Computed values

F-terminated Si(100)-(2×1), one F per dimer atom, etch step (*Si)2SiF2 + HF(g) → (*Si)SiF3 + *SiH (HF breaking the Si-Si back bond; once the site has reacted with 1 F2), lateral cell area of 1.18 nm² | transition-state theory on ωB97M-V//r²SCAN+rVV10 (remark: r2SCAN+rVV10 missed its lab check on barriers) | log10 of the rate of crossing the barrier in s⁻¹ (from the gas at 1 Torr, per free site, 25 °C) -18.0 | log10 of the rate of crossing the barrier in s⁻¹ (from the gas at 1 Torr, per free site, 250 °C) -9.1 | log10 of the rate of crossing the barrier in s⁻¹ (from the gas at 1 Torr, per free site, 600 °C) -4.3 | log10 of the rate constant of crossing the barrier in s⁻¹ (from the adsorbed state, 25 °C) -13.6 | log10 of the rate constant of crossing the barrier in s⁻¹ (from the adsorbed state, 250 °C) -2.6 | log10 of the rate constant of crossing the barrier in s⁻¹ (from the adsorbed state, 600 °C) 3.2
hydroxylated (101) face of α-cristobalite (SiO2) bearing 4.9 Q³ silanols per nm², etch step (*O)3Si(CH3) + H2O(g) → (*O)2Si(CH3)(OH) + *OH (H2O breaking the Si-O back bond), periodic slab with a lateral area of 1.63 nm² | transition-state theory on HSE06-D3(BJ)//r²SCAN+rVV10 with a CCSD(T) cluster correction (remark: r2SCAN+rVV10 missed its lab check on barriers) | log10 of the rate of crossing the barrier in s⁻¹ (from the gas at 1 Torr, per free site, 25 °C) -26.0 | log10 of the rate of crossing the barrier in s⁻¹ (from the gas at 1 Torr, per free site, 250 °C) -14.0 | log10 of the rate of crossing the barrier in s⁻¹ (from the gas at 1 Torr, per free site, 600 °C) -7.5 | log10 of the rate constant of crossing the barrier in s⁻¹ (from the adsorbed state, 25 °C) -24.4 | log10 of the rate constant of crossing the barrier in s⁻¹ (from the adsorbed state, 250 °C) -9.0 | log10 of the rate constant of crossing the barrier in s⁻¹ (from the adsorbed state, 600 °C) -0.8